According to r2SCAN, Fe3Er2Si5 in P4/mnc, No. 128 (remark: metallic, and in good metals electrons carry most of the heat) has a B/G of 1.28, a longitudinal elastic wave velocity (vl) of 6.19 km s⁻¹, a shear sound velocity of 3.83 km s⁻¹, a mean sound velocity vm of 4.22 km s⁻¹, a Debye temperature θD of 518 K and a glass limit of κ_lat of 1.3 W m⁻¹ K⁻¹.

According to r2SCAN, In12CoLa4 in Im-3m, No. 229 (remark: metallic, and in good metals electrons carry most of the heat) has a B/G of 1.54, a longitudinal elastic wave velocity (vl) of 3.80 km s⁻¹, a shear sound velocity of 2.24 km s⁻¹, a mean sound velocity vm of 2.48 km s⁻¹, a Debye temperature θD of 251 K and a glass limit of κ_lat of 0.53 W m⁻¹ K⁻¹.

At the r2SCAN level, ZnPtMg3 in Pmmn, No. 59 (remark: metallic, and in good metals electrons carry most of the heat) shows a B/G of 2.57, a longitudinal elastic wave velocity (vl) of 4.17 km s⁻¹, a shear sound velocity of 2.11 km s⁻¹, a mean sound velocity vm of 2.36 km s⁻¹, a Debye temperature θD of 267 K and a glass limit of κ_lat of 0.67 W m⁻¹ K⁻¹.

At the r2SCAN level, In7Pt2Y in I4/mmm, No. 139 (remark: metallic, and in good metals electrons carry most of the heat) shows a B/G of 2.16, a longitudinal elastic wave velocity (vl) of 3.83 km s⁻¹, a shear sound velocity of 2.05 km s⁻¹, a mean sound velocity vm of 2.29 km s⁻¹, a Debye temperature θD of 240 K and a glass limit of κ_lat of 0.55 W m⁻¹ K⁻¹.

At the r²SCAN+U level, Co2LiO4 in P2/m, No. 10 shows a B/G of 1.67, a longitudinal elastic wave velocity (vl) of 6.25 km s⁻¹, a shear sound velocity of 3.61 km s⁻¹, a mean sound velocity vm of 4.00 km s⁻¹, a Debye temperature θD of 567 K and a glass limit of κ_lat of 1.7 W m⁻¹ K⁻¹.

According to r²SCAN+U, CrBaP2O7 in P-1, No. 2 has a B/G of 2.44, a longitudinal elastic wave velocity (vl) of 4.75 km s⁻¹, a shear sound velocity of 2.45 km s⁻¹, a mean sound velocity vm of 2.74 km s⁻¹, a Debye temperature θD of 345 K and a glass limit of κ_lat of 0.96 W m⁻¹ K⁻¹.

According to r2SCAN, CuY2S4 in P21/c, No. 14 has a B/G of 2.58, a longitudinal elastic wave velocity (vl) of 4.77 km s⁻¹, a shear sound velocity of 2.41 km s⁻¹, a mean sound velocity vm of 2.70 km s⁻¹, a Debye temperature θD of 297 K and a glass limit of κ_lat of 0.73 W m⁻¹ K⁻¹.

According to r2SCAN, ScPd8 in I4/mmm (remark: metallic, and in good metals electrons carry most of the heat) has a B/G of 3.19, a longitudinal elastic wave velocity (vl) of 4.76 km s⁻¹, a shear sound velocity of 2.24 km s⁻¹, a mean sound velocity vm of 2.52 km s⁻¹, a Debye temperature θD of 302 K and a glass limit of κ_lat of 0.83 W m⁻¹ K⁻¹.